Simulation summary

Task: estimate the BSE on r2SCAN result for Zn2PN3 (Cmc21).
Answer: N K-edge linear dichroism 1.13 Mb and E_CBM − E_peak for the first N K-edge XANES peak (BSE) -1.2 eV

Q: What does DFT (r2SCAN) give for Li2PdIn (F-43m)?
A: The ΔHf is -0.5 eV per atom.

Q: What does r2SCAN+rVV10 give for Lu2AgHg (Fm-3m, No. 225)?
A: The shear modulus of elasticity is 32 GPa and the modulus of elasticity in tension is 86 GPa.

Task: estimate the r2SCAN+U result for BiMnAlO5 (Pbam, No. 55).
Answer: site magnetic moment (max.) 2.58 μB, saturation magnetization 0.00 T and energetic preference for ferromagnetism over the lowest-lying alternative ordering -16 meV per magnetic atom

Task: estimate the AMSET without the carriers' screening of phonons (r2SCAN's bands fitted to HSE06's, with spin-orbit coupling) result for AgCd2GaSe2S2 (Cm).
Answer: relative contribution of polar optical phonons to hole scattering in the pure crystal at 600 K 93 %, p-type power factor anisotropy at 600 K (AMSET, best-axis peak over worst-axis value at the same doping) 7.9, maximum p-type power factor along the best axis at 600 K from AMSET 8.9 μW/(cm K²), p-type conductivity at p = 10¹⁹ cm⁻³ and 600 K (AMSET) 14 S/cm and AMSET-calculated mobility at 600 K for a hole concentration of 10¹⁹ cm⁻³ 8 cm²/Vs

Q: What does DFT (r2SCAN) give for AgAsO2 (C2)?
A: The κL along the highest-κ direction at room temperature (r2SCAN, BTE) is 1.35 W/m·K.

Task: estimate the DFT (r2SCAN) result for Sr6YSc(BO3)6 (R-3).
Answer: bulk elastic modulus 78 GPa

Task: estimate the isotropic Eliashberg theory in r2SCAN result for YZr3N4 (Pm-3m, No. 221).
Answer: r2SCAN-based isotropic Migdal–Eliashberg critical temperature corrected for spin-orbit interaction where applicable 8.6 K

Task: estimate the DFT (r2SCAN) result for Ti2GeO6 (P42/mnm).
Answer: calculated band gap Eg 1.8 eV

Task: estimate the DFT (r2SCAN) result for half-Heusler TaFeSb (F-43m, No. 216).
Answer: magnetization M 0.0 μB per atom

Q: What does DFT (r2SCAN) give for Mg(SH)I (P6_3mc, No. 186)?
A: The atomic volume is 24 Å3/atom.

Task: estimate the DFT (r2SCAN) result for Nb2RuAl3 (P6_3/mmc, No. 194).
Answer: bulk elastic modulus 179 GPa